Calculated properties

1. a single Cu adatom on Ta(110): r²SCAN+rVV10 (remark: this method missed its lab check on barriers) hopping diffusion barrier in the easiest direction 0.317 eV
2. the reaction Mo(acac)3(g) + 9/2 HCHO(g) → Mo(s) + 9/2 C2H2(g) + 21/2 CO(g) + 21/2 H2(g), acac: acetylacetonate: rev-vdW-DF2 (remark: this method missed its lab check, putting depositions too far uphill) electronic reaction energy 23.09 eV, reaction free energy with each gas at 1 bar (200 °C) 6.60 eV, reaction free energy with each gas at 1 bar (300 °C) 3.76 eV, reaction free energy with each gas at 1 bar (400 °C) 0.91 eV
3. wurtzite-type AlN with gadolinium substituted on 8.33% of the cation sites, (0001) growth plane, -3% biaxial strain, one quasi-random Al44Gd4N48 simulation cell, free of domain walls: DFT-LDA (remark: not checked against measurements) elastic constant C11 384 GPa, elastic constant C12 178 GPa, elastic constant C13 129 GPa, elastic constant C33 394 GPa, elastic constant C44 84 GPa
4. Ge-I, As_Ge-As_Ge complex, at the measured lattice, charge 0, atom: Ge with 3 Ge at 2.44 to 2.46 Å and 1 As at 2.47 Å, 2.5 Å from the defect: r²SCAN ΔSCF (remark: such values missed their lab check; one k-point can split like atoms by about 0.3 eV) core-level Ge 2p binding-energy shift (relative to the perfect crystal) 0.13 eV, initial-state part of the Ge 2p shift (relative to the perfect crystal) 0.12 eV, final-state (screening) part of the Ge 2p shift (relative to the perfect crystal) 0.01 eV
5. removal of OH from gaseous SnH3(OH) to leave SnH3: r²SCAN-D4//ωB97X-D3(BJ) (remark: not checked against measurements) bond dissociation energy at 0 K 3.70 eV
6. InGaZnO4 quenched into the amorphous state at 270 K ps⁻¹, O atom (bonded to 1 In, 1 Ga and 1 Zn at 1.84 to 2.02 Å), defect-free quenched configuration #7: LAK on r²SCAN geometries (remark: such values missed their lab check; a learned potential made the glass) quadrupole coupling C_Q of ¹⁷O 4.68 MHz
7. the aqueous cleavage of the Si-O bond of Si(OH)2-O in the ring Si(OH)2O(SiH2O)2 (a cluster model of strained SiO2) by water, 3 further explicit waters, in pure water, associative path: ωB97M-V/C-PCM//B3LYP-D4 (remark: this method missed its lab check) Gibbs energy barrier at 25 °C (largest rise from the reactants or any minimum reached first) 88.5 kJ/mol, log10 of the Eyring rate per bond in s⁻¹ (25 °C, in pure water) -2.7
8. bare Ir(111), tricarbonyl(trimethylenemethane)ruthenium adsorbed, 1.02 nm² cell: transition-state theory on r²SCAN+rVV10 (remark: the adsorbed molecule has a nearly broken bond) Arrhenius activation energy of molecular desorption (250 °C) 3.57 eV, log10 of the prefactor of molecular desorption in s⁻¹ (250 °C) 18.7, log10 of the rate constant of molecular desorption in s⁻¹ (150 °C) -23.9, log10 of the rate constant of molecular desorption in s⁻¹ (250 °C) -15.7, log10 of the rate constant of molecular desorption in s⁻¹ (350 °C) -10.2, log10 of the rate constant of molecular desorption in s⁻¹ (450 °C) -6.2
9. Sn replacing one Rh atom at a depth of 0.5 Å in Si-terminated RhSi(011) (MnP structure), indexed with b < a < c, Sn off-site after relaxation: r²SCAN+rVV10 on rescaled rev-vdW-DF2 geometries (remark: the same calculation in rev-vdW-DF2 missed its lab check on pure metals) substitution energy (Sn taken from solid α-Sn, Rh returned to solid Rh) 1.43 eV
10. Cl occupying the oxygen site in amorphous 10:1:1 In-Ga-Zn oxide, site-averaged, EF at the CBM, relative to ½Cl2 and ½O2: HSE06 hybrid DFT (remark: a learned potential made the glass; not checked against measurements; the sites that gave a value needn't be typical; some sites trap no further electrons; some of its traps are shallow in r2SCAN, and may ionise in a larger cell) formation energy (charge -1) 2.99 eV
11. gaseous Ru(CO)5⁻, doublet, anion of: pentacarbonylruthenium: ωB97X-D3(BJ) shortest Ru-C distance (center to ligand) 1.900 Å, longest Ru-C distance (center to ligand) 2.201 Å, smallest C-Ru-C angle 84 degrees, largest C-Ru-C angle 179 degrees
12. Al3Ti (space group I4/mmm, no. 139), Strukturbericht D0_22: r²SCAN + defect scattering theory (remark: not checked against measurements) residual resistivity per at.% of excess Al (dilute limit, with Al on Ti's site as the compensating defect) 28.5 μΩ cm, residual resistivity per at.% of excess Ti (dilute limit, with Ti on Al's site as the compensating defect, at the 2b Al site) 7.25 μΩ cm
13. bare TiN(100) surface versus an amorphous SiO2 surface with 4.1 OH per nm², initial uptake of (1-ethyl-1,4-cyclohexadiene)(ethylbenzene)ruthenium after the inhibitor (dimethylamino)trimethylsilane (100 Pa; a full layer wherever it stays), precursor partial pressure 10 Pa: transition-state theory on optB88-vdW//r²SCAN+rVV10 (no better than guessing on published processes) (remark: r2SCAN+rVV10 missed its lab check on sticking probabilities; first steps on ideal surfaces, not a film's selectivity; one patch of a glass that a learned potential made; the limits are for a further step that takes 1 s or no time; the reference surface relaxed to a lower form; the slab has a lower form; this approach missed its lab check on selectivity; uptake on SiO2 is rough; uptake on TiN(100) may be too low) lower limit of log10 of the uptake rate on TiN(100) over that on SiO2 (150 °C) 35.1, lower limit of log10 of the uptake rate on TiN(100) over that on SiO2 (250 °C) 28.5, upper limit of log10 of the uptake rate on TiN(100) over that on SiO2 (150 °C) 43.7, upper limit of log10 of the uptake rate on TiN(100) over that on SiO2 (250 °C) 30.9
14. hcp Ru(0001) / C49 ZrSi2(001) junction, listed bottom to top, common cell with 17:4 surface unit cells, peak strain 1.9%, successive crystals' close-packed directions rotated 11°: r²SCAN + Landauer transport (remark: this method missed its lab check on sharp joins of pure metals; an idealized interface; may not be converged) specific resistance 3.68 fΩ m², mean electron reflection probability (incident from the lower Ru) 88.9 %, mean electron reflection probability (incident from the upper ZrSi2) 48.8 %, Landauer conductance per area 0.1872 ×10¹⁵ S/m²
15. the reaction SiBr2I* → SiBr2* + I* on Si-terminated TiSi(210) (axes b < c < a): harmonic transition-state theory on rev-vdW-DF2 (remark: this method missed its lab check on barriers; no saddle, as the path falls straight to the products) log10 of the forward rate constant in s⁻¹ (200 °C) 13.0, log10 of the forward rate constant in s⁻¹ (300 °C) 13.1, log10 of the forward rate constant in s⁻¹ (400 °C) 13.1, log10 of the backward rate constant in s⁻¹ (300 °C, per site at unit coverages) 11.1
16. amorphous In-Ga-Zn oxide (In:Ga:Zn = 5:1:3), O atom (neighbours Ga at 1.86 Å (which has 4 O), Zn at 1.98 Å (4 O), In at 2.19 Å (6 O), In at 2.21 Å (5 O); 3.99 Å from the defect) at an O vacancy (charge 0; the missing O was bonded to 3 In and 1 Zn; nearest metals In at 1.7 Å, In at 1.9 Å, Zn at 2.2 Å, In at 2.7 Å and In at 3.5 Å), 1 eV broadening, energy scale calibrated to ZnO's measured peak: r²SCAN with half a core hole (remark: not checked against measurements; a learned potential made the glass) peak cross-section of the O K-edge absorption (1st of 2 peaks) 1.08 Mb, peak cross-section of the O K-edge absorption (2nd of 2 peaks) 0.61 Mb
17. the gas-phase ligand exchange Ga(CH3)3 + AlI3 → Ga(CH3)2I + Al(CH3)I2: PBE0-D3(BJ)//ωB97X-D3(BJ) (remark: not checked against measurements) reaction enthalpy at 298 K -28.9 kJ/mol
18. zinc-blende ZnS (space group F-43m, no. 216), F_i, most stable configuration on the diffusion path: GGA-PBEsol (remark: not checked against measurements) isotropic principal value of the elastic dipole (positive if it expands the crystal) (charge -1, Fermi level at the valence band top) 3.3 eV
19. reaction Me-amd* + O* → CH3NC(CH3)NCH2* + OH* on Ru(10-11), Me-amd: N,N'-dimethylacetamidinate: r²SCAN+rVV10//rev-vdW-DF2 (remark: not checked against measurements) reaction energy (each species adsorbed separately) 0.24 eV
20. Ti2AlN (space group P6_3/mmc, no. 194), W_Ti: PBEsol on r²SCAN geometries (remark: not checked against measurements) solution energy (against bulk W and bulk Ti) 1.88 eV
21. WCl6 on Si-terminated tetragonal WSi2(112): detailed balance with unit sticking on r²SCAN+rVV10//rev-vdW-DF2 (remark: the same calculation in rev-vdW-DF2 missed its lab check on binding energies; some starts fell apart, so it may be short-lived) log10 of the desorption rate constant in s⁻¹ (200 °C) -13.6, log10 of the desorption rate constant in s⁻¹ (300 °C) -8.6, log10 of the desorption rate constant in s⁻¹ (400 °C) -5.0
22. amorphous In-Ga-Zn oxide (In:Ga:Zn = 3:1:1), O atom (bonded to 1 In, 1 Ga and 1 Zn; to 2 In, 1 Ga and 1 Zn without the defect; 2.60 Å from the defect) at an O vacancy holding one H (charge +1; as H on metal; the missing O was bonded to 2 In and 2 Zn; nearest metals Zn at 1.8 Å, In at 2.2 Å, Zn at 2.6 Å, In at 3.1 Å and Ga at 3.1 Å): r2SCAN meta-GGA (remark: not checked against measurements; a learned potential made the glass; without the cell's charged background, about 0.2 eV higher per unit of positive charge; with the core hole its sign may differ) initial-state O 1s binding-energy shift (relative to its element's mean in the defect-free film) 0.07 eV, initial-state O 1s binding-energy shift (relative to the same atom without the defect) -0.06 eV
23. (100)-oriented freestanding β-Ga2O3 (C2/m) film 6 cation layers thick, indexed on a 12.2 × 3.0 × 5.8 Å cell, 2×1 cell, with 1 × (3 O replaced by 2 N) on each face per 35 Å² cell: r²SCAN+rVV10 (remark: not checked against measurements) mean cation Bader charge in cation layer 1 (counted from the surface, mean of both faces) 1.74 e, mean cation Bader charge in cation layer 2 (counted from the surface, mean of both faces) 1.95 e, mean cation Bader charge in cation layer 3 (counted from the surface, mean of both faces) 1.95 e
24. a-SiO2 (4.1 OH/nm²), reaction MeSO3H → O3SMe* + H* (by O-H scission, opening one of the surface's Si-O bonds; MeSO3H = methanesulfonic acid), A = 1.45 nm² per cell: r²SCAN+rVV10 (remark: one patch of a glass that a learned potential made; the slab has a lower form) length of the new H-O bond in the product 0.97 Å, length of the new O-Si bond in the product 1.68 Å
25. wurtzite GaN co-doped with Li (2.08% of cation sites) and Zr (4.17% of cation sites), fully relaxed, single Ga45Zr2LiN48 SQS: r²SCAN+rVV10 effective coordination number of Ga 4.0, mean bond length of Ga 1.946 Å, effective coordination number of Zr 4.0, mean bond length of Zr 2.055 Å, effective coordination number of Li 4.0, mean bond length of Li 2.028 Å
26. adsorbate-free Al (111) facet, Cl atom (in Cl3MoO; bonded to Mo, and to Al of the surface; one of 3 alike) of the adsorbed product of the step MoOCl4 → MoOCl3* + Cl*, θ = 0.91 nm⁻²: PBEsol ΔSCF on r²SCAN+rVV10 geometries (remark: its lab check passed, but had no case like this; the product may have lower forms) core-level Cl 2p3/2 binding energy (from the Fermi level, calibrated to one measured line) 198.98 eV
27. wurtzite ZnO (space group P63mc), In on Zn's site, charge +1, no free-carrier scattering, 1e20 defects/cm³, averaged over directions: PBEsol (partly with r²SCAN force constants) + T-matrix and Boltzmann transport (remark: the same calculation in r2SCAN missed its lab check on dopants that give free carriers; the defect's scattering is probably a little low) lattice thermal conductivity at 200 K 55.0 W/(m K), lattice thermal conductivity at 400 K 26.2 W/(m K), lattice thermal conductivity at 600 K 16.5 W/(m K)
28. reaction Rh(acac)(cod)* + O* → Rh(cod)* + CH3C(O)2CHC(CH3)O* on Rh(111), acac: acetylacetonate, cod: 1,5-cyclooctadiene: rev-vdW-DF2 (remark: this method puts whole depositions too far uphill) reaction energy (each species adsorbed separately) 0.91 eV
29. BaTiO3(001) thin-film capacitor (polar tetragonal P4mm phase) with TiN(001) electrodes at zero bias (short circuit), 16 cation planes thick, ending in TiO2 below and BaO above, rock-salt TiN strained to fit the film, abrupt single-domain model: PBEsol with a finer k-mesh on r²SCAN+rVV10 geometries (remark: not checked against measurements; the electrode is strained by up to 6.1%) energy difference between the polarities (polarized up minus down) 0.84 J/m²
30. Y3Al5O12 garnet, W_Al, 16a site, CN = 6 (O), d_avg = 1.92 Å: r²SCAN with HSE06 band edges zero phonon line (hole capture at charge +1) 3.43 eV, relaxation energy (hole capture at charge +1) 1.06 eV, mean phonon energy (hole capture at charge +1) 85 meV, lower bound on the Huang Rhys factor (hole capture at charge +1) 12.5, classical barrier to nonradiative capture (hole capture at charge +1) 1.34 eV, emission width at 300 K (hole capture at charge +1) 0.73 eV
31. adsorbed CH3C(C)NC on Co/Si-terminated CoSi(100): rev-vdW-DF2 net Bader charge on the adsorbate -1.37 e, work function change on adsorption (one adsorbate per 1.17 nm²) -0.15 eV, highest harmonic wavenumber of the adsorbate 3041 cm-1
32. gaseous Si(OCH3)2(CH2CH2CH3)(OSi(OH)(OSiH3)2): ωB97X-D3(BJ) dipole moment 2.02 D